Calculations on germanium on the lead site (Ge<sub>Pb</sub>) in PbZrO<sub>3</sub> [Pbam] (4g Wyckoff position, first coordination shell of 4 oxygen atoms at an average distance of 2.50 Å) with DFT-r2SCAN yield a shortest Ge–O bond length, q = +2 of 1.80 Å, an off-centre displacement of the Ge atom at charge +2 of 0.68 Å, a shortest Ge–O bond length, q = 0 of 1.97 Å, an off-centre displacement of the Ge atom at charge 0 of 0.48 Å, a shortest Ge–O bond length, q = -2 of 2.03 Å and an off-centre displacement of the Ge atom at charge -2 of 0.37 Å.
With DD-RSH-CAM, we obtain for germanium on the titanium site (Ge<sub>Ti</sub>) in anatase TiO<sub>2</sub> [I4<sub>1</sub>/amd] (remark: this charge state isn't settled) a shortest Ge–O bond length, q = +2 of 1.79 Å and an off-centre displacement of the Ge atom at charge +2 of 0.27 Å.